Simulation summary

At the r2SCAN meta-GGA level, Mn₃Ir₇Si₆ (space group #166) shows a bulk modulus B0 of 196 GPa. According to derived from a search for surface states (r2SCAN), AgGaSi₃H₂Br₂Cl (space group #12) has a fraction of the bulk semilocal band gap retained at the surface of 100 %. At the r2SCAN meta-GGA level, Ag₅CrF₈ (space group #14) shows a volume per atom of 14 Å³ per atom. According to r2SCAN meta-GGA, RbW₂O₅ (space group #62) has a volume per atom of 15 Å³ per atom.